Computed values

Compound	Symmetry	System	Method	Result
Pd9ZnBi2	P4/mmm	-	HSE06	electronic density of states near the Fermi level (within about 0.4 eV) 0.302 states/eV per atom
Ga$_{3}$BaSi	I4mm, No. 107	neutral Ga-site vacancy ($\mathrm{V_{Ga}}$) (5-fold site), 45-atom cell	PBEsol	electronic density of states near the Fermi level (within about 0.4 eV) 0.286 states/eV per atom
SrZn4Si3	P4/mmm	neutral Zn vacancy, 32-atom cell	BEEF-vdW	electronic density of states near the Fermi level (within about 0.4 eV) 0.247 states/eV per atom
Zr5Te4	I4/m	V substituting for Zr (12-fold site), 1 in 15	MS1	electronic density of states near the Fermi level (within about 0.4 eV) 0.591 states/eV per atom
Cr	Im-3m	-	PBEsol+U	electronic density of states near the Fermi level (within about 0.4 eV) 0.682 states/eV per atom
Cu3Au-type Pt$_{3}$V	-	Mg substituting for Pt ($\mathrm{Mg_{Pt}}$), 8.33% Mg	AM05	electronic density of states near the Fermi level (within about 0.4 eV) 0.934 states/eV per atom; spin polarization P close to the Fermi level 74.32 %; net spin magnetization integrated over the cell 6.395 μB; maximum local spin moment 1.532 μB
NiRu$_{3}$La$_{2}$	R-3m, No. 166	neutral Ni-site vacancy ($\mathrm{V_{Ni}}$), 24-atom cell	HSEsol	electronic density of states near the Fermi level (within about 0.4 eV) 0.508 states/eV per atom
VNb$_{17}$Be$_{12}$	P4/m, No. 83	-	PBEsol	electronic density of states near the Fermi level (within about 0.4 eV) 0.915 states/eV per atom